First-principles data

rhombohedral Li$_2$Si [R$\bar{3}$m] by DFT-r2SCAN → lattice parameter a 4.333 Å, c-axis lattice parameter 18.45 Å
CdHgZn3S5 [R3m], (11-20) surface, 3.9 Å film by DFT-PBEsol → E$_{vac}$ − E$_{VBM}$ 5.99 eV
rhombohedral ScAlN$_2$(11$\bar{2}$0) surface [R$\bar{3}$m], 6.0 Å thick layer by DFT-PBEsol → surface formation energy 2.65 J/m²
rhombohedral SnGe [R$\bar{3}$m], In$_\text{Sn}$, on 1 of 14 sublattice sites by PET-MAD-S 1.6 (machine-learned potential) → substitution energy -0.04 eV
BiSI [Pnma], neutral I vacancy, 24-atom cell, from the pure elements by AM05 (remark: doubtful: it includes the strain energy of another functional's geometry) → defect formation energy 1.80 eV
rhombohedral InGa$_5$N$_6$ [R3] by PET-MAD-S 1.6+D3(BJ) (machine-learned potential) → mean atomic volume 11.9 Å³ per atom
Hf2Ti3N5 [R-3m], Zr substituting for Ti (site 1 of 2), 11.1% Zr by DFT-PBEsol → density of states N(E) averaged over approximately E$_F$ ± 0.4 eV 0.373 states/eV per atom
theta-Al$_2$O$_3$(001) surface, 16.5 Å thick layer by DFT-PBE → E$_{vac}$ − E$_{CBM}$ 3.72 eV; vs expt.: Al2O3 (amorphous): electron affinity = 3 eV
hexagonal Ta$_9$FeCoS$_6$ [P$\bar{6}$] by SevenNet-l3i5 (machine-learned potential) → G$_H$ 27.04 GPa, modulus of elasticity (Hill average) 74.38 GPa, highest Γ-point phonon frequency of the simulation cell 380.9 1/cm, Poisson's ratio (Voigt–Reuss–Hill average) 0.375, polycrystalline longitudinal sound velocity 3.608 km/s, polycrystalline transverse sound velocity 1.612 km/s
cubic B$_4$SbP$_3$ [P$\bar{4}$3m], neutral Vac$_\text{B}$, relative to the pure elements, supercell of 32 atoms by PBE+D3 (remark: doubtful: it includes the strain energy of another functional's geometry) → defect formation energy 1.70 eV
tetragonal NbS$_2$(100) surface [P4$_2$/mnm], 9.0 Å thick layer by DFT-PBEsol → work function φ 5.49 eV
Ge3Bi2Te6 [Cm], Al substituting for Ge (site 2 of 3), 1 in 9 by DFT (LDA) → density of states N(E) averaged over approximately E$_F$ ± 0.4 eV 0.234 states/eV per atom
hexagonal Ag$_2$Cr$_3$S$_6$Te [P$\bar{6}$2m] by MACE-MPA-0 (machine-learned potential) → mean atomic volume 17.6 Å³ per atom
CsRbSb2O6 [Fm-3m], Tl substituting for Rb, 1 in 4 by DFT-PBEsol → substitution energy 1.63 eV
rhombohedral InAlAsSb [R3m], neutral Vac$_\text{In}$, 28-atom supercell by PBE+D3 (remark: doubtful: the moment doesn't fit the electron count, so bands are partly filled on this k-mesh) → net μ$_{spin}$ per cell 0.761 μB, largest local magnetic moment (spin contribution) 0.391 μB
trigonal InGaPSb [P3m1], Sn$_\text{Ga}$, biaxially strained by +2% in the ordered crystal's own (0001) plane, 1 out of 9 by DFT-PBE → density of states N(E) averaged over approximately E$_F$ ± 0.4 eV 0.207 states/eV per atom
tetragonal InLiO(110) surface [P4/mmm], 10.7 Å thick layer by DFT-PBE → density of states N(E) averaged over approximately E$_F$ ± 0.2 eV 0.185 states/eV per atom
monoclinic SnPtS$_4$ [P2/m] by PBE+D3(BJ) → calculated bandgap 0.72 eV
In2BAs3 [P3m1], Zn substituting for B, under +3% of biaxial strain in the (0001) plane (on the ordered crystal's own axes), 1 in 4 by DFT-PBE (remark: doubtful: the cells may differ in a second way, such as a distortion that only some of them made, so their differences needn't come from the stated change) → c-axis lattice parameter 10.07 Å, average distance from the dopant site to its nearest neighbor 2.408 Å, relative change in volume per atom 0.803 %
hexagonal NbSi$_2$(0001) surface, 17.5 Å thick layer by DFT-PBEsol → ⟨d$_{NN}$⟩ 2.566 Å, film thickness (nucleus to nucleus) 15.39 Å, shortest interatomic contact 2.538 Å
monoclinic In$_2$Hf$_2$O$_7$ [C2/m] by SevenNet-l3i5+D3(BJ) (machine-learned potential) → mean atomic volume 15.3 Å³ per atom
Cd8S4TeSe3 [P3m1] by PET-OMAD-S (machine-learned potential) → c$_{44}$ 12.95 GPa, highest Γ-point phonon frequency of the simulation cell 270.3 1/cm, E$_{mix}$ (ref. Cd$_2$SSe and Cd$_2$STe, both P3m1) 1.505 meV/atom, Poisson's ratio (Voigt–Reuss–Hill average) 0.371, polycrystalline longitudinal sound velocity 3.698 km/s, polycrystalline transverse sound velocity 1.676 km/s
orthorhombic Ni$_4$As$_3$Bi [Imm2] by DFT-r2SCAN (remark: doubtful: it includes the strain energy of another functional's geometry) → heat of formation -0.19 eV per atom
Cd2TiSnO6 [R3] by DFT-PBEsol → heat of formation -1.92 eV per atom